When gaseous AlMe2(AsH3) (name: (arsine)dimethylaluminium) is calculated with r2SCAN-D4//ωB97X-D3(BJ) (remark: not checked against measurements; another form is lower in this method), the adiabatic electron affinity (the anion is in loosely held pieces) is 0.53 eV and the anion vertical detachment energy (the anion is in loosely held pieces) is 1.10 eV.
When a shorted capacitor of polar (Pca21) HfO2 (001) between Hf-ended HfN(111) electrodes (8 cation planes thick, rock-salt HfN strained to fit the film, abrupt single-domain model, polarization counted from cubic fluorite) is calculated with TASK on r2SCAN+rVV10 geometries (remark: the same calculation in r2SCAN+rVV10 missed its lab check; the electrode is strained by up to 5.8%; includes any change in the interface's bonding), the change in the electron barrier on polarization switching (pointing away from the electrode minus toward it) is -0.74 eV.
When (CH3)2NNH2* → CH3N(CH2)NH2* + H* on Ru(0001) with 1.9 chd per nm² (1.59 nm² cell, chd: 1,3-cyclohexadiene) is calculated with harmonic transition-state theory on RPBE//rev-vdW-DF2 (remark: may be too fast, as any rise to the separated fragments isn't counted; the reactant is unbound in this method, so this means little), the log10 of the forward rate constant in s⁻¹ (200 °C) is 5.7, the log10 of the forward rate constant in s⁻¹ (300 °C) is 6.9 and the log10 of the forward rate constant in s⁻¹ (400 °C) is 7.7.
We ran r²SCAN on an O atom (bonded to 4 In; 3.61 Å from the defect) at an O vacancy (charge +2; the missing O was bonded to 4 In; nearest metals In at 2.3 Å, In at 2.5 Å, In at 2.5 Å, In at 2.7 Å and In at 3.7 Å) in In2O3 in the amorphous phase (remark: such values missed their lab check; a learned potential made the glass) and found that its quadrupole coupling C_Q of ¹⁷O is 2.96 MHz and its field-gradient asymmetry η is 0.72.
When heavily doped BAs (F-43m) with 1.56% substitution of B by Mg ([Mg] = 5.7×10²⁰ cm⁻³) (periodic array of neutral dopants, at the undoped r2SCAN lattice, no spin-orbit coupling) is calculated with LAK on r2SCAN geometries (remark: the same calculation in HSE06 missed its lab check), the calculated change in the band gap on doping (between the host-like band edges) is -0.164 eV.
When a pair made of a germanium substitutional on silicon and a hydrogen interstitial defect in β-silicon nitride (net spin 1 μB at charge -2 and 0 μB at charge -3, in a metastable form at charge -2) is calculated with HISS (remark: it has rearranged away from the named sites; one charge is never the lowest (negative U); the pair isn't bound at some charges; such values missed their lab check), the vertical photoionization energy (electron release from charge -3) is 3.00 eV and the vertical emission energy if radiative (hole capture at charge -3) is 3.63 eV.
We ran r²SCAN on an O atom (bonded to 2 Ga and 1 Zn; 3.07 Å from the defect) at an O vacancy (charge 0; the missing O was bonded to 1 In, 1 Ga and 1 Zn; nearest metals Zn at 1.5 Å, In at 1.6 Å, Ga at 2.6 Å, Ga at 3.3 Å and In at 3.7 Å) in a-InGaZnO4 (cooling rate 3 K/ps) (remark: such values missed their lab check; a learned potential made the glass) and found that its quadrupole coupling C_Q of ¹⁷O is -4.98 MHz and its field-gradient asymmetry η is 0.81.
We ran collision-limit rate theory on ωB97M-V//ωB97X-D3(BJ) on the gas-phase ligand exchange Ni(tmeda)Cl2 + Al(C2H5)3 → Ni(tmeda)(C2H5)Cl + Al(C2H5)2Cl (tmeda: tetramethylethylenediamine) (remark: not checked against measurements; no saddle was found, and the real rate may be far lower; a ground state's spin is unsure) and found that its log10 of an upper bound on the reaction probability per collision (100 °C, high-pressure limit) is -2.9, its log10 of an upper bound on the reaction probability per collision (200 °C, high-pressure limit) is -2.2, its log10 of an upper bound on the reaction probability per collision (300 °C, high-pressure limit) is -1.8 and its log10 of an upper bound on the reaction probability per collision (400 °C, high-pressure limit) is -1.5.
When W-doped Zn2SnO4 (P4122) with 6.25% of the Sn sites substituted (7.7×10²⁰ cm⁻³) (periodic array of neutral dopants, at the undoped r2SCAN lattice, no spin-orbit coupling) is calculated with TASK on r2SCAN geometries (remark: not checked against measurements; dopant states pin the Fermi level, so the carrier count is an estimate), the Fermi level above the conduction band edge (undoped host with as many electrons in rigid bands) is 0.533 eV and the density of states at the Fermi level (undoped host with as many electrons in rigid bands) is 1e+21 per eV per cm³.
We ran RPBE on r2SCAN geometries on zinc diffusing by the vacancy mechanism in AlTi2N (space group P63/mmc, #194) (on Al's site, paired with a vacancy of Al) (remark: not checked against measurements; activation energies built on it missed their lab check) and found that its migration barrier (within the (001) plane) is 0.68 eV and its top of the highest hop in which the guest moves (above the lowest guest-vacancy pair) is 0.61 eV.
We ran LC-ωPBE-D3(BJ)/SMD//B3LYP-D4 on HF attack on an In(OH)2(H2O)-AsH2 cluster representing InAs with In–As bond rupture in aqueous medium (2 further explicit waters, etchant at 1 mol/L, a path on which the metal first binds the new group) (remark: this method missed its lab check; the change with temperature is unreliable; the metal has fewer neighbors than in many solids, so may react far more easily than its film; the metal may hold too few waters; ωB97M-V's barriers on metals are below measured ones) and found that its log10 of the Eyring rate per bond in s⁻¹ (80 °C, 1 mol/L of etchant) is 0.3.
We ran r2SCAN+rVV10 on polar orthorhombic (Pca21) ZrO2 with Ca on 6.25% of the cation sites and Mo on 6.25% of the cation sites (stress-free, one quasi-random Zr28Ca2Mo2O64 cell, lowest unconstrained path found for polarization reversal in 32 formula units) (remark: not checked against measurements; the path passes a structure below both polar states; its saddle is one of uniform reversal) and found that its switching barrier is 9.4 meV per formula unit.
We ran HSE06 ΔSCF on r2SCAN geometries on an O atom (neighbours Ga at 1.84 Å (which has 4 O), Ga at 1.95 Å (5 O), Ga at 2.06 Å (5 O); 3.13 Å from the defect) at an O vacancy (charge 0; the missing O was bonded to 1 In, 1 Ga and 1 Zn; nearest metals Ga at 1.5 Å, In at 1.6 Å, Zn at 2.2 Å, Ga at 3.3 Å and Ga at 3.6 Å) in amorphous phase of In-Ga-Zn-O with 1:4:1 cation stoichiometry (remark: not checked against measurements; a learned potential made the glass) and found that its core-level O 1s binding-energy shift (relative to its element's mean in the defect-free film) is 0.21 eV.
When a primary knock-on fluorine atom in AlF3 (aluminum fluoride) (α-AlF3 structure, bonded to 2 Al, 176-atom cell at 0 K, kicked about 3° off [-1010], 78° from pointing at a bonded neighbour, on a line that passes 0.2 Å from the F atom 3.4 Å ahead) is calculated with r2SCAN molecular dynamics, the farthest excursion of the struck atom (after a recoil of 11.9 eV) is 2.05 Å, the farthest excursion of the struck atom (after a recoil of 14.3 eV) is 2.16 Å, the farthest excursion of the struck atom (after a recoil of 17.2 eV) is 2.61 Å, the farthest excursion of the struck atom (after a recoil of 18.8 eV) is 2.98 Å and the farthest excursion of the struck atom (after a recoil of 20.6 eV) is 3.58 Å.
We ran binary-encounter-Bethe (BEB) theory on Hartree-Fock orbitals with an ωB97M-V threshold on gaseous ZnCl(OMe) (name: chloro(methoxo)zinc) (remark: this method missed its lab check) and found that its peak total electron-impact ionization cross section is 9.99 Å².
When a Si atom (bonded to 3 O at 1.65 to 1.67 Å and 1 N at 1.65 Å; bonded to the added N; 5.4 Å into the amorphous SiO2 from the electrode's outer plane) at N on O's site (4.4 Å into the amorphous SiO2 from the electrode's outer plane) in a stack of Ru(0001)/a-SiO2/Ru(0001) MIM structure with 1.1 added oxygen atoms per nm² is calculated with r2SCAN ΔSCF (remark: atoms' shifts narrowly missed their lab check; one small model of the interface; the frozen core made Si's shifts 12% too large in test molecules), the core-level Si 2p binding-energy shift (relative to the same atom without the defect) is -2.77 eV.
We ran r²SCAN on amorphous indium germanium oxide (In:Ge = 5:1 in atomic ratio) with interstitial hydrogen (charge +1, as a hydroxyl whose O is bonded to In at 2.09 Å, In at 2.23 Å, In at 2.50 Å, with the next O 1.81 Å from H) (remark: a learned potential made the glass; this method's wavenumbers just missed their lab check) and found that its harmonic O-H stretch wavenumber is 3446 cm-1, its O-H bond length is 0.979 Å and its Bader charge of H is 0.62 e.
We ran PW6B95-D3(BJ)//ωB97X-D3(BJ) on the gas-phase ligand exchange Zn(C2H5)2 + Al(N(CH3)2)3 → Zn(N(CH3)2)(C2H5) + Al(N(CH3)2)2(C2H5) (remark: not checked against measurements) and found that its reaction enthalpy at 298 K is 50.5 kJ/mol.
We ran r2SCAN+rVV10 on initially bare α-Al2O3(1-102), after replacing 0.8 O per nm² by S (1.22 nm² cell) (remark: from a provisional projection) and found that its mean S-Al ICOHP (added S bonded to 2 Al) is -5.97 eV and its mean S-Al bond order ICOBI (added S bonded to 2 Al) is 0.77.
When SiH2I2 adsorbed on Ru/Si-terminated CsCl-type RuSi(110) precovered with 2.1 tmm per nm² (0.97 nm² cell, tmm: trimethylenemethane) is calculated with r2SCAN+rVV10//rev-vdW-DF2 (remark: the same calculation in rev-vdW-DF2 missed its lab check on clean surfaces; the surface itself rearranges; the layer rearranges into a higher form than its reference, and a lower one may exist; it may split as it lands), the adsorption energy (negative if bound) is -1.47 eV and the change in adsorption energy from the clean surface (positive if weaker) is 0.61 eV.
When polar orthorhombic ZrO2 (space group 29) with cation-site Lu at 6.25% and compensating O vacancies on 1.56% of the O sublattice ((001) film at +2% biaxial strain, one quasi-random Zr30Lu2O63 cell, uniform polarization reversal with the polar and spacer layers swapping roles) is calculated with r2SCAN+rVV10 (remark: not checked against measurements; the path passes a structure below both polar states), the switching barrier is 19.0 meV per formula unit.
We ran r2SCAN+rVV10 on La-doped orthorhombic Pbcn HfO2 with 12.5% of cation sites doped and charge-compensating O vacancies on 3.12% of O sites (clamped to the polar phase's (001) plane at -2% biaxial strain, in its own lowest orientation, one quasi-random Hf28La4O62 cell) and found that its effective coordination number of La is 6.6, its mean bond length of La is 2.399 Å, its effective coordination number of Hf is 5.9, its mean bond length of Hf is 2.087 Å, its effective coordination number of O is 2.9 and its mean bond length of O is 2.104 Å.
When gaseous GeCl3(NC4H8) (name: trichloro(pyrrolidino)germane) is calculated with binary-encounter-Bethe (BEB) theory on G0W0 levels//ωB97X-D3(BJ) (remark: not checked against measurements), the electron-impact ionization rate coefficient (Maxwellian electrons, kT = 2 eV) is 4.7e-16 m³/s, the electron-impact ionization rate coefficient (Maxwellian electrons, kT = 3 eV) is 4.4e-15 m³/s, the electron-impact ionization rate coefficient (Maxwellian electrons, kT = 5 eV) is 3.2e-14 m³/s and the electron-impact ionization rate coefficient (Maxwellian electrons, kT = 10 eV) is 1.8e-13 m³/s.
We ran PBEsol on the band of the Ru-C stretch of C bonded to O, Ru and two W (mixed with the symmetric W-C stretch of C bonded to O, Ru and two W; the higher in wavenumber of 2 such; one mode per cell) at the reacting site after the step Ru(dmbd)(CO)3 → Ru(dmbd)(CO)2* + CO* (dmbd = 2,3-dimethylbutadiene) on clean (110) surface of tungsten (1.1 nm² cell) (remark: not checked against measurements; the product may have lower forms) and found that its infrared intensity (per cell, field normal to the surface) is 0.1 km/mol.
When the reaction CrCl2* + F* → Cr vacancy + CrFCl2(g) at a top Cr atom (originally bonded to 5 F) on (01-12) CrF3 at the fivefold site (1.27 nm² cell) is calculated with r2SCAN+rVV10 (remark: not checked against measurements; a state may be metastable; includes a rearrangement of the surface), the desorption energy of the etch product is 6.01 eV.
When Ir interstitial in a-TiSi2O6 (charge +1, mean over cells) is calculated with DD-PBE0 on r2SCAN geometries (remark: not checked against measurements; a learned potential made the glass; a lower path may be missing), the barrier to migrate 10 Å from its lowest site is 2.31 eV.
We ran rev-vdW-DF2 on H2O2 on Ir(111) with 1.9 preadsorbed MeCp ligands per nm² (1.61 nm² cell) (remark: this method missed its lab check on clean surfaces) and found that its adsorption energy (negative if bound) is -0.70 eV.
We ran HSE06 ΔSCF on r2SCAN+rVV10 geometries on a Cu atom (in CuH3N2; bonded to N, and to O of the surface) of the adsorbed product of the step O-Cu(hfac)* + N2H4 → O-Cu(NHNH2)* + Hhfac (earlier: Cu(hfac)2 binds at O-H and loses hfac as Hhfac) on (101) face of alpha-cristobalite SiO2 carrying 4.9 hydroxyls per square nanometre as single silanols (coverage 0.61 per nm²) (remark: its lab check passed, but had no case like this; its calibration, in a metal, may not carry over; the product may have lower forms; less sure for a transition metal in a compound) and found that its core-level Cu 2p3/2 binding energy (from the vacuum level of the adsorbate-free surface, calibrated to one measured line) is 939.22 eV.
When an O atom (bonded to 2 Ga and 1 Zn at 1.83 to 1.95 Å) (the 2nd highest in coupling of 4 such) in amorphous gallium-zinc oxide (2:1 Ga:Zn) (defect-free, quenched sample 6) is calculated with r2SCAN with semicore states (remark: such values missed their lab check; a learned potential made the glass), the quadrupole coupling C_Q of ¹⁷O is 5.44 MHz.
We ran r²SCAN on a Ga atom (bonded to 4 O; 3.36 Å from the defect) at interstitial H (charge -1; as H on metal; nearest metals Ga at 1.6 Å, Ga at 1.9 Å, Zn at 3.1 Å, In at 3.1 Å and Ga at 3.4 Å) in amorphous phase of In-Ga-Zn-O with 2:1:2 cation stoichiometry (remark: not checked against measurements; a learned potential made the glass; usually not the lowest form at this charge; includes a lasting rearrangement of the glass; without the cell's charged background, about 0.2 eV higher per unit of positive charge; with the core hole its sign may differ) and found that its initial-state Ga 1s binding-energy shift (relative to its element's mean in the defect-free film) is -0.19 eV and its initial-state Ga 1s binding-energy shift (relative to the same atom without the defect) is 0.09 eV.
We ran r2SCAN with semicore states on an O atom (bonded to 1 In and 3 Ga at 1.89 to 2.26 Å) in amorphous In-Ga oxide (In:Ga = 1:5) (defect-free, quenched sample 6) (remark: such values missed their lab check; a learned potential made the glass) and found that its quadrupole coupling C_Q of ¹⁷O is 3.38 MHz.
We ran RPBE on r2SCAN geometries on gold diffusing by the vacancy mechanism in Nb4N3 (space group I4/mmm, #139) (on Nb's site, paired with a vacancy of Nb) (remark: not checked against measurements; activation energies built on it missed their lab check) and found that its migration barrier (within the (001) plane) is 3.73 eV, its upper bound on the migration barrier (in all three dimensions) is 4.40 eV and its top of the highest hop in which the guest moves (above the lowest guest-vacancy pair) is 2.01 eV.